Within r²SCAN, Y3AgSnS7 (space group #173) is found to have an E_above_hull of 41 meV per atom, an atomization energy per atom of 4.87 eV/atom, a mass density of 4.59 g/cm^3 and an energy of formation including the spin-orbit interaction of -1.606 eV/atom.
MgAg4Ga2 (space group #139) was studied in r²SCAN, where its D(EF) equals 0.24 per eV per atom.
Within HSE06, NaCaFe2Cl8 (space group P-1) is found to have a computed smallest valence-to-conduction band separation at the same k-point of 0.19 eV.
Within r²SCAN, Ni4CuAl3 (space group #123) is found to have an imaginary part of the interband dielectric function at 3 eV of 8.0 and an imaginary part of the interband dielectric function at 5 eV of 10.
Within r2SCAN+U, Y2CuGe4O12 (space group P-1) is found to have a mean net atomic charge of Y from Bader analysis of 2.31 e, a mean net atomic charge of Cu from Bader analysis of 1.29 e, a mean net atomic charge of Ge from Bader analysis of 2.49 e and a mean net atomic charge of O from Bader analysis of -1.32 e.
Within r2SCAN shifted to the HSE06 gap, Ba4Ga2O7 (space group #14) is found to have an index of refraction at 589 nm for light polarized 35° from the c-axis of 1.90, a refractive index for 589 nm light polarised at an angle of 26° to the a-axis of 1.90 and a refractive index along the b axis at 589 nm of 1.91.
Within r2SCAN+rVV10, C17H13ClN4O (space group #2) is found to have a N 2p PDOS per atom integrated over occupied states of 3.4, a normalized first moment of the occupied N 2p projected density of states about the VBM of -4.67 eV, a Cl 3p PDOS per atom integrated over occupied states of 5.1 and a normalized first moment of the occupied Cl 3p projected density of states about the VBM of -3.81 eV.
Within r2SCAN+U shifted to the HSE06 gap, V2OF5 (space group P1) is found to have a refractive index for 589 nm light polarised at an angle of 16° to the a-axis of 1.84, an index of refraction at 589 nm for light polarized 44° from the c-axis of 1.86 and a n (λ = 589 nm, E at 41° to b) of 2.00.
Ti2RhN (space group R-3m) was studied in r²SCAN, where its unscreened Drude plasma frequency ħω_p equals 4.52 eV, its minimum principal-axis bare plasma energy ħω_p,min equals 3.17 eV, its lowest plasmon energy ħω_pl equals 11.78 eV, its plasmonic quality factor −ε1/ε2 at 633 nm equals 0.10, its total solar absorptance of an opaque surface equals 38 % and its VLT (10 nm film) equals 22 %.
Pt4Sn12Bi (space group #204) was studied in r²SCAN, where its mean net atomic charge of Pt from Bader analysis equals -1.23 e, its mean net atomic charge of Sn from Bader analysis equals 0.40 e and its mean net atomic charge of Bi from Bader analysis equals 0.08 e.
Within r2SCAN+U, LiIn2PuI6 (space group #146) is found to have a saturation magnetisation μ_0M_s of 0.14 T.
Within r²SCAN, V3AlN (space group #63) is found to have a mean net atomic charge of V from Bader analysis of 0.75 e, a mean net atomic charge of Al from Bader analysis of -0.47 e and a mean net atomic charge of N from Bader analysis of -1.77 e.